r2SCAN meta-GGA gives a thin (100)-oriented layer of Ti2Pd2Ag intermetallic (about 15 Å thick (on the ordered crystal's own axes), with Au for the outermost Pd) an average DOS within approximately ±0.2 eV of the Fermi level of 0.817 states/eV per atom, a spin polarisation near the Fermi level of 15.24 % and a maximum local spin moment of 1.374 μB.